Computed values

r2SCAN meta-GGA run on β-Na2UO4 (space group Pbca) finished: me* along b = 45 m_e
r2SCAN meta-GGA run on BaZn2(BO3)2 (space group P-1) finished: effective mass of electrons at an angle of 16° to the normal of the (100) plane = 0.46 m_e, electron effective mass at 7° from [01−1] = 0.50 m_e, electron effective mass at 7° from [111] = 0.61 m_e
r2SCAN meta-GGA run on NaBa3Nd3Si6O20 (space group Ama2) finished: me* along b = 0.51 m_e, electron mass parallel to the c-axis = 0.51 m_e, electron effective mass me* along the a direction = 0.52 m_e
r2SCAN meta-GGA run on RbZn2In2F7 (space group R32) finished: electron mass m* in the basal (ab) plane = 0.45 m_e
r²SCAN+rVV10 run on K2SrHfTe4 (space group P2/m) finished: me* along b = 0.19 m_e, [101]-direction electron mass = 1.7 m_e, electron effective mass at 3° from [10−1] = 26 m_e
r2SCAN meta-GGA run on FrNa2Cu3P2 (space group R-3m) finished: electron mass m* in the basal (ab) plane = 0.16 m_e, electron mass parallel to the c-axis = 0.68 m_e
r²SCAN+U+rVV10 run on C14H26CoO20S2 (space group P-1) finished: electron effective mass at 3° from [1−10] = 2.5 m_e, electron effective mass at 3° from [110] = 3.4 m_e
r²SCAN+U run on Cu2CoF6 (space group C2/m) finished: electron effective mass at 18° from the normal to the ab plane = 11 m_e, me* along b = 12 m_e